{"compound": "Sb on Ni's site in amorphous Ni50Zr50", "system": "mean over sites", "method": "RPBE on r2SCAN geometries", "remark": "the same calculation in r2SCAN missed its lab check; a learned potential made the glass; only 1 site gave a value; sites were chosen for an easy hop of the host's atom", "activation energy of the vacancy hop relative to Ni's own (barrier difference less binding) [eV]": 0.03}